## GaAl3As4 (space group I-42m), neutral Al vacancy (site 2 of 2), 32-atom cell, from the pure elements
HSE results
remark: doubtful: it includes the strain energy of another functional's geometry
E_form: 4.80 eV

## Ag2CdGeS4 (space group Pmn21)
r²SCAN results
E_form: -0.45 eV/atom

## Ta₄CdRh₁₁ (space group Ama2), well-separated dopants
HSE results
remark: doubtful: it includes the strain energy of another functional's geometry
pairwise interaction energy ΔE_int (positive = repulsive): 0.096 eV

## Ag3Al5 (space group P4/mmm), (110) surface, 10.1 Å film
MVS results
density of states N(E) averaged over approximately EF ± 0.2 eV: 0.336 states/eV per atom